{"compound": "monoclinic SnSi3O8", "space_group": "No. 5", "system": "+1% equibiaxial strain in (001)", "method": "rigid-ion Morse (force field)", "strain-induced change in total energy [meV per atom]": 0.293, "half-trace of the in-plane stress tensor (compression negative) [GPa]": 0.320}
{"compound": "tetragonal La2CoAlO6", "space_group": "No. 123", "system": "-1% equibiaxial strain in (100)", "method": "DFT (PBE)", "strain-induced change in total energy [meV per atom]": 3.012, "half-trace of the in-plane stress tensor (compression negative) [GPa]": -4.157}
{"compound": "α-germanium telluride", "system": "-1.5% equibiaxial strain in (0001)", "method": "MACE-MPA-0 (machine-learned potential)", "strain-induced change in total energy [meV per atom]": 2.670, "half-trace of the in-plane stress tensor (compression negative) [GPa]": -0.982}
{"compound": "Ba2ZrTiO6", "space_group": "P4/mmm", "system": "-1% uniaxial strain along [001]", "method": "PET-OMat-S+D3(BJ) (machine-learned potential)", "strain-induced change in total energy [meV per atom]": 1.159, "uniaxial stress (tension positive) [GPa]": -2.709}
{"compound": "MgGeN2", "space_group": "P3m1", "system": "+3% biaxial strain in the (0001) plane, other dimensions held", "method": "DFT (PBEsol)", "strain-induced change in total energy [meV per atom]": 21.13, "half-trace of the in-plane stress tensor (compression negative) [GPa]": 8.977}
{"compound": "W3MoO12", "space_group": "I4mm", "system": "+0.75% biaxial strain in the (100) plane", "method": "PET-OMat-S (machine-learned potential)", "strain-induced change in total energy [meV per atom]": 2.253, "half-trace of the in-plane stress tensor (compression negative) [GPa]": 3.267}
{"compound": "tetragonal MgZnO2", "space_group": "No. 123", "system": "[100] axis strained uniaxially by -1.5%", "method": "PBE+D3", "strain-induced change in total energy [meV per atom]": 1.790, "uniaxial stress (tension positive) [GPa]": -3.929}
{"compound": "monoclinic Sn4GeSi7", "space_group": "No. 6", "system": "-1% equibiaxial strain in (001)", "method": "GFN1-xTB (tight binding)", "strain-induced change in total energy [meV per atom]": 2.293, "half-trace of the in-plane stress tensor (compression negative) [GPa]": -1.480}
{"compound": "InGa2Al2N5", "space_group": "R3m", "system": "-0.8% biaxial strain in the (11-20) plane", "method": "PET-OMat-S (machine-learned potential)", "strain-induced change in total energy [meV per atom]": 1.854, "half-trace of the in-plane stress tensor (compression negative) [GPa]": -3.032}
{"compound": "manganese metagermanate ilmenite", "system": "[0001] axis strained uniaxially by -1.2%", "method": "rigid-ion Morse (force field)", "strain-induced change in total energy [meV per atom]": 1.112, "uniaxial stress (tension positive) [GPa]": -2.833}
{"compound": "altaite (lead telluride)", "system": "[001] axis strained uniaxially by -1.2%", "method": "GFN1-xTB (tight binding)", "strain-induced change in total energy [meV per atom]": 4.530, "uniaxial stress (tension positive) [GPa]": -4.109}
{"compound": "orthorhombic BaPbZr2O6", "space_group": "No. 25", "system": "+1% strain along [001], no Poisson relaxation", "method": "PET-OMat-S (machine-learned potential)", "strain-induced change in total energy [meV per atom]": 0.954, "uniaxial stress (tension positive) [GPa]": 1.979}